When Cu₂Cd (No. 139) (in the ScCu₂ lattice) is calculated with DFT (PBE), the density of states within about 0.2 eV of the Fermi level is 0.305 states/eV per atom and the mean Fermi velocity is 12.13 10⁵ m/s.

We ran SCAN on Lu₂PBi (No. 166) and found that its density of states within about 0.2 eV of the Fermi level is 0.278 states/eV per atom and its mean Fermi velocity is 6.053 10⁵ m/s.

When VTa₃B₄ (No. 6) is calculated with DFT (PBE), the density of states within about 0.2 eV of the Fermi level is 0.237 states/eV per atom.

We ran DFT-LDA on GaLiCs₂I₆ (No. 123) and found that its density of states within about 0.2 eV of the Fermi level is 0.247 states/eV per atom.

When WReS4 (P-6m2) (at 6 GPa) is calculated with DFT (PBEsol), the density of states within about 0.2 eV of the Fermi level is 0.484 states/eV per atom and the largest spin moment on one atom is 0.000 μB.

When VTiSr₂O₆ (No. 123) is calculated with DFT (PBEsol), the density of states within about 0.2 eV of the Fermi level is 0.257 states/eV per atom, the spin polarisation near the Fermi level is 34.73 % and the largest spin moment on one atom is 0.398 μB.

We ran DFT-LDA on MoTaC₂ (No. 123) and found that its density of states within about 0.2 eV of the Fermi level is 0.469 states/eV per atom.

We ran DFT (PBE) on CoMnSr₂O₆ (No. 225) (-2.4% [110] uniaxial strain, lateral dimensions fixed) and found that its density of states within about 0.2 eV of the Fermi level is 0.747 states/eV per atom, its spin polarisation near the Fermi level is -11.41 %, its largest spin moment on one atom is 2.707 μB, its energy relative to the unstrained cell is 6.185 meV/atom and its uniaxial stress, positive in tension is -6.778 GPa.

We ran DFT (PBEsol) on Li2GeCrS6 (R3) (on the lattice of Li2GeMoS6) (remark: doubtful) and found that its density of states within about 0.2 eV of the Fermi level is 0.191 states/eV per atom.

When NbZrN₂ (No. 187) is calculated with SCAN, the density of states within about 0.2 eV of the Fermi level is 0.383 states/eV per atom and the mean Fermi velocity is 4.238 10⁵ m/s.

We ran DFT-LDA on TiNbN2 (P4/mmm) (+2.4% biaxial strain in the (110) plane) and found that its density of states within about 0.2 eV of the Fermi level is 0.487 states/eV per atom, its mean Fermi velocity is 7.282 10⁵ m/s, its energy relative to the unstrained cell is 26.79 meV/atom and its mean in-plane stress, positive in tension is 17.33 GPa.

We ran PW91 on InNiLi₂ (No. 216) and found that its density of states within about 0.2 eV of the Fermi level is 0.483 states/eV per atom, its mean Fermi velocity is 6.595 10⁵ m/s, its shear modulus (Hill average) is 26.59 GPa, its Young's modulus (Hill average) is 69.72 GPa, its elastic constant C11 is 76.38 GPa and its elastic constant C12 is 54.12 GPa.

When NaCl-type cadmium telluride (-4.5% biaxial strain in (001), no Poisson relaxation) is calculated with PBE+D3(BJ), the density of states within about 0.2 eV of the Fermi level is 0.380 states/eV per atom, the mean Fermi velocity is 6.501 10⁵ m/s, the energy relative to the unstrained cell is 56.06 meV/atom and the mean in-plane stress, positive in tension is -8.377 GPa.

We ran r2SCAN meta-GGA on CuAg₂Ge (No. 156) (external pressure of 5 GPa) and found that its density of states within about 0.2 eV of the Fermi level is 0.299 states/eV per atom.

We ran r2SCAN meta-GGA on NiIrRuSi₆ (No. 107) (external pressure of 4.5 GPa) and found that its density of states within about 0.2 eV of the Fermi level is 0.387 states/eV per atom.

When Ga₂InN₂As (No. 156) is calculated with DFT (PBEsol), the density of states within about 0.2 eV of the Fermi level is 0.118 states/eV per atom.

When Ni₃Co₃WTi (No. 25) (in the TiWRu₃Ni₃ lattice) is calculated with DFT (PBE), the density of states within about 0.2 eV of the Fermi level is 0.622 states/eV per atom, the spin polarisation near the Fermi level is -58.76 % and the largest spin moment on one atom is 0.693 μB.

When Ni3Au2Cd3 (Pmmm) (+1.6% biaxial strain in the (001) plane) is calculated with r2SCAN meta-GGA (remark: doubtful), the density of states within about 0.2 eV of the Fermi level is 0.370 states/eV per atom.

When In₂AsSb (No. 21) (-1.5% strain applied along the [100] axis) is calculated with DFT (PBE), the density of states within about 0.2 eV of the Fermi level is 0.419 states/eV per atom, the energy relative to the unstrained cell is 1.226 meV/atom and the uniaxial stress, positive in tension is -0.847 GPa.

When In₃Cu₇ (No. 5) (+2% [010] uniaxial strain, lateral dimensions fixed) is calculated with DFT (PBEsol), the density of states within about 0.2 eV of the Fermi level is 0.264 states/eV per atom.

When Ta₃Hf₂C₅ (No. 166) (+1% strain applied along the [1-100] axis) is calculated with optB88-vdW, the density of states within about 0.2 eV of the Fermi level is 0.261 states/eV per atom, the energy relative to the unstrained cell is 1.673 meV/atom and the uniaxial stress, positive in tension is 4.745 GPa.

We ran DFT (PBE) on Pt3PdGe2Si2 (Pm) and found that its density of states within about 0.2 eV of the Fermi level is 0.248 states/eV per atom.

When FePtNi6 (Pmm2) (+1.5% biaxial strain in the (001) plane, other dimensions held) is calculated with DFT-LDA, the density of states within about 0.2 eV of the Fermi level is 1.314 states/eV per atom, the spin polarisation near the Fermi level is -69.55 % and the largest spin moment on one atom is 2.901 μB.

When PbSi₄C₂Ge₃ (No. 160) ((0001) biaxial strain, ε = +2.4%) is calculated with rev-vdW-DF2, the density of states within about 0.2 eV of the Fermi level is 0.200 states/eV per atom, the energy relative to the unstrained cell is 10.98 meV/atom and the mean in-plane stress, positive in tension is 4.111 GPa.